formula, symmetry, case, theory, remark, result
HfSe6SnZr, P3m1, "substitutional Bi impurity at the Se site (site 6 of 6), 1 out of 24", PBE+D3(BJ), "doubtful: the moment doesn't fit the electron count, so bands are partly filled on this k-mesh", M_tot per cell 0.713 μ_B; highest spin moment of any atom 0.118 μ_B
ordered NbWS0.5Se3.5, Pm, "substitutional Sb impurity at the Se site (site 7 of 7), dopant: Sb, 14.3%", r2SCAN+rVV10, -, electronic DOS in a window of about ±0.4 eV centered on the Fermi energy 0.336 states/eV per atom